| crystal | space group | case | theory | remark | result |
|---|---|---|---|---|---|
| HfO2 | P42/nmc | Gd on Hf's site | DD-RSH-CAM | this method missed its lab check | highest thermodynamically stable charge state 1 e; minimum stable charge state -1 e |
| α-cristobalite SiO2(101) with 2.4 OSiMe3 and 2.4 OH per nm² | - | band of the antisymmetric C-H stretch of CH3 bonded to Si (6 modes per cell) at the reacting site before the step O-H* + HfCl4 → O-HfCl3* + HCl, 1.6 nm² cell | r2SCAN+rVV10 | one of several forms of this termination | average length of the stretching bonds 1.093 angstrom; interatomic force constant along the bond axis, from the Cartesian Hessian 30.2 eV/Å² |